compound, system, functional, remark, result
amorphous HfO₂ with 6.7×10¹⁴ OH/cm², "bis(ethylbenzene)molybdenum adsorbed, surface cell area 1.19 nm²", transition-state theory on optB88-vdW//r2SCAN+rVV10, not checked against measurements; crowded by its periodic images; one patch of a glass that a learned potential made, "kB T² d ln k_des/dT for molecular desorption at 250 °C 1.40 eV; 150 °C rate constant for desorption as the intact molecule, as log10(k/s⁻¹) 1.1; 250 °C rate constant for desorption as the intact molecule, as log10(k/s⁻¹) 4.3; 350 °C rate constant for desorption as the intact molecule, as log10(k/s⁻¹) 6.5; 450 °C rate constant for desorption as the intact molecule, as log10(k/s⁻¹) 8.0"
TiN(100) (clean surface), "(cyclopentadienyl)tris(dimethylamido)zirconium adsorbed, surface cell area 1.16 nm²", transition-state theory on rev-vdW-DF2//r2SCAN+rVV10, not checked against measurements; crowded by its periodic images, "kB T² d ln k_des/dT for molecular desorption at 250 °C 1.82 eV; 150 °C rate constant for desorption as the intact molecule, as log10(k/s⁻¹) 1.7; 250 °C rate constant for desorption as the intact molecule, as log10(k/s⁻¹) 5.8; 350 °C rate constant for desorption as the intact molecule, as log10(k/s⁻¹) 8.6; 450 °C rate constant for desorption as the intact molecule, as log10(k/s⁻¹) 10.6"
bare W(110), "W(CO)6 adsorbed on a full inhibitor layer of (dimethylamino)trimethylsilane (bound by SiMe3(NMe2) → SiC5H14N* + ½ H2; 2.0 per nm²), 1.48 nm² cell", transition-state theory on optB88-vdW//r2SCAN+rVV10, not checked against measurements; with estimated vibrations, "kB T² d ln k_des/dT for molecular desorption at 250 °C 0.51 eV; 150 °C rate constant for desorption as the intact molecule, as log10(k/s⁻¹) 10.5; 250 °C rate constant for desorption as the intact molecule, as log10(k/s⁻¹) 11.6; 350 °C rate constant for desorption as the intact molecule, as log10(k/s⁻¹) 12.4"
Si-CH₃-terminated amorphous SiO₂ (4.1 groups per nm²), "(1-ethyl-1,4-cyclohexadiene)(ethylbenzene)ruthenium adsorbed, surface cell area 1.45 nm²", transition-state theory on r2SCAN+rVV10, not checked against measurements; one patch of a glass that a learned potential made; the slab may have a lower form, "kB T² d ln k_des/dT for molecular desorption at 250 °C 0.61 eV; log10 of the pre-exponential for desorption of the adsorbed molecule without reaction, in s⁻¹, at 250 °C 18.3; 150 °C rate constant for desorption as the intact molecule, as log10(k/s⁻¹) 11.0; 250 °C rate constant for desorption as the intact molecule, as log10(k/s⁻¹) 12.4"
clean Ru(0001), "H2O adsorbed on a full inhibitor layer of isopropanol (bound by iPrOH → C3H7O* + ½ H2; 3.8 per nm²), surface cell area 1.57 nm²", transition-state theory on optB88-vdW//r2SCAN+rVV10, r2SCAN+rVV10 missed its lab check on layers' densities and losses; includes a rearrangement of the surface, "kB T² d ln k_des/dT for molecular desorption at 250 °C 0.47 eV; 150 °C rate constant for desorption as the intact molecule, as log10(k/s⁻¹) 11.3; 250 °C rate constant for desorption as the intact molecule, as log10(k/s⁻¹) 12.4; 350 °C rate constant for desorption as the intact molecule, as log10(k/s⁻¹) 13.1"